First-principles data

elementary step Ta(CH3)2(NH2)Cl2(ad) → Ta(CH3)2Cl2(ad) + NH2(ad) on ε-TaN(10-11) terminated by N atoms by harmonic transition-state theory on RPBE//rev-vdW-DF2 → log10(k_rev/s⁻¹) at 300 °C, per site at unit coverages 4.5